formula & system & functional & remark & lattice constant along the metal–oxygen chains [Å] & lattice constant along the halide-bridged axis [Å] & vertical distance between the topmost and bottommost atoms [Å] & Δd_M–M, long minus short metal–metal distance across the halogen bridges [Å] & 2D in-plane polarisation [pC/m] & effective charge from the dipole moment per metal atom divided by its polar displacement [e] \\
\hline
single-layer NbOI2 sheet with the NbOI2-type lattice & under +4% biaxial strain, relaxed from a polar initial structure & r2SCAN meta-GGA & not checked against measurements & 4.072 & 7.852 & 4.49 & 1.306 & 210 & 8.0 \\